Calculated properties

Crystal & Space group & System & Method & Net moment [μB/atom] \\
\hline
tetragonal FeRh$_2$In & P4/mmm & at 12 GPa & DFT (PBEsol) & 1.0 \\
triclinic CuGeF$_6$ & P$\bar{1}$ & -1.5% biaxial strain parallel to (001), zero out-of-plane strain & MS-B86bl & 0.1 \\
tetragonal Rh$_3$Si & P4/mmm & - & LDA (VWN) & 0.0 \\
orthorhombic Ca$_2$Mn$_3$AgGe$_4$ & C222 & - & DFT-LDA & 1.1 \\